the reaction CH3C(CH)NC(CH2)NC(CH2)CH2* → CH3C(C)NC(CH2)NC(CH2)CH2* + H* on Al/Cu-terminated η2-CuAl(001) (axes b < c < a) by optB88-vdW//rev-vdW-DF2 (remark: the same calculation in rev-vdW-DF2 missed its lab check) => activation energy from the adsorbed reactant 1.46 eV
WSe$_{2}$ (tungsten diselenide), struck W lattice atom, 2H, bonded to 6 Se, 150-atom periodic cell, 0 K, lattice optimised with r2SCAN+rVV10, PKA direction about 3° off a bond, pointed at that neighbour, 3° from the closest bond, 131° off the c axis, path 0.1 Å from the Se atom lying 2.5 Å ahead by r²SCAN molecular dynamics (remark: not checked against measurements) => threshold displacement energy for any permanent damage 16.4 eV, TDE for Frenkel pair production (PKA or any other atom) 16.4 eV
Pt$_{2}$Al$_{3}$ (space group P$\bar{3}$m1, No. 164), C at a vacancy of Pt near Pt on Al's site, in place of one Al atom on the 2d site by PBEsol + defect scattering theory (remark: not checked against measurements; less reliable, as a host atom has left its site) => Tr(Δρ$_{0}$)/(3c) (c → 0) 57.2 μΩ cm per at.%
Ag (silver) (space group Fm$\bar{3}$m, No. 225), 1/2⟨110⟩ edge dislocation with an N interstitial, slip vector 1/2⟨110⟩ on (111), line sense along ⟨112⟩, one defect per 9.9 Å of dislocation length by DFT-PBEsol => d$_{NN}$(N) in the bulk 2.17 Å, q_Löwdin(N), bulk -1.18 e
gaseous HfEt(NMe2)3, name: tris(dimethylamido)(ethyl)hafnium by binary-encounter-Bethe (BEB) theory on G0W0 levels//ωB97X-D3(BJ) (remark: not checked against measurements) => electron-impact ionisation rate coefficient for Maxwellian electrons at kT = 2 eV 1.6e-15 m³/s, electron-impact ionisation rate coefficient for Maxwellian electrons at kT = 3 eV 1e-14 m³/s, electron-impact ionisation rate coefficient for Maxwellian electrons at kT = 5 eV 5.9e-14 m³/s, electron-impact ionisation rate coefficient for Maxwellian electrons at kT = 10 eV 2.8e-13 m³/s
gaseous ZrCl3(NCO), name: trichloro(isocyanato)zirconium by binary-encounter-Bethe (BEB) theory on G0W0 levels//ωB97X-D3(BJ) (remark: not checked against measurements) => total ionisation cross section σ$_{ion}$ for 100 eV electrons 17.9 Å², total ionisation cross section σ$_{ion}$ for 200 eV electrons 14.3 Å², total ionisation cross section σ$_{ion}$ for 500 eV electrons 8.41 Å², total ionisation cross section σ$_{ion}$ for 1000 eV electrons 5.11 Å²
free-standing HfO$_{2}$ slab (parent phase: tetragonal P42/nmc, orientation: (110), cation layers: 8), Miller indices based on a 3.6 × 3.6 × 5.2 Å unit cell, relaxed in-plane lattice constants, areas taken before relaxation, unpassivated by r²SCAN+rVV10 (remark: not checked against measurements) => algebraically larger principal in-plane strain from the bulk lattice, tensile positive -0.46 %
vacuum-separated Hf$_{0.5}$Zr$_{0.5}$O$_{2}$ (101) slab containing 8 cation planes and constructed from the non-centrosymmetric orthorhombic structure (space group Pca2_1), 3 NH$_{3}$ adsorbed for every 37 Å² of each face, alternately stacked Hf and Zr planes, polar direction parallel to c by r²SCAN on r²SCAN+rVV10 geometries (remark: not checked against measurements) => polymorph energy of the bulk from which the slab was cut, measured from the monoclinic (P21/c) bulk 54.6 meV per cation